First-principles data

revPBE gives a sheet of VZrSe4 (+1.2% biaxial strain in its plane) a work function Φ of 5.55 eV.

DFT-PBE predicts that a sheet of MoReS4 has a work function Φ of 4.50 eV.

DFT-PBE gives a nanosheet of WTe2 (+1% uniaxial strain in its plane, at right angles to a shortest lattice vector) a work function Φ of 4.42 eV.

DFT-PBEsol predicts that a nanosheet of NbSe2 (+2.4% uniaxial strain in its plane, at right angles to a shortest lattice vector) has a work function Φ of 5.61 eV.

DFT-r2SCAN gives a nanosheet of SnSeTe (on the lattice of ZrSeTe) (remark: doubtful) a work function Φ of 5.44 eV.

HSEsol gives a sheet of GaP a work function Φ of 5.96 eV.

DFT-PBE predicts that a sheet of NiSBr (on the lattice of CrSBr) has a work function Φ of 5.28 eV.

DFT-PBE predicts that a nanosheet of W2SSe3 has a work function Φ of 5.09 eV.

DFT-PBE gives a nanosheet of ZrHfSe2Te2 a work function Φ of 4.94 eV.

DFT-HSE06 predicts that a nanosheet of Ti2Si2S4TeSe3 (remark: doubtful: this k-mesh is coarse for a metal) has a work function Φ of 5.09 eV.

DFT-PBEsol predicts that a sheet of CrTe2 has a work function Φ of 5.08 eV.

PW91 predicts that a nanosheet of GeSc2Te4 (remark: doubtful) has a work function Φ of 4.88 eV.

DFT-PBEsol predicts that a nanosheet of Pt2STe (+1% uniaxial strain along a shortest lattice vector, other dimensions held) (remark: doubtful) has a work function Φ of 4.63 eV.

DFT-PBEsol gives a nanosheet of VS2 (-0.75% uniaxial strain along a shortest lattice vector) a work function Φ of 5.98 eV.

DFT-PBEsol gives a nanosheet of CuMnSSe (remark: not the ground state; doubtful) a work function Φ of 4.98 eV.

MS2 gives a sheet of TiBr3 (-0.75% biaxial strain in its plane) (remark: doubtful: the run may have ended in a false, metastable or unconverged electronic or spin state) a work function Φ of 5.19 eV.

DFT-PBEsol gives a nanosheet of GeIn2S2Te2 (remark: doubtful) a work function Φ of 5.39 eV.

DFT-PBE predicts that a nanosheet of MoReSe4 has a work function Φ of 4.31 eV.

WC predicts that a nanosheet of Ti2Te3S (-1.5% biaxial strain in its plane) (remark: doubtful) has a work function Φ of 4.99 eV.

DFT-PBE gives a nanosheet of TiSe2 a work function Φ of 5.37 eV.

DFT-r2SCAN gives a sheet of SnReS2Se2 a work function Φ of 5.50 eV.

DFT-PBEsol predicts that a sheet of HfSnSe2Te2 has a work function Φ of 5.56 eV.

DFT-PBEsol gives a sheet of Hf2VSe6 (-1.2% biaxial strain in its plane) a work function Φ of 5.35 eV.

DFT-PBEsol predicts that a nanosheet of TaS2 has a work function Φ of 5.96 eV.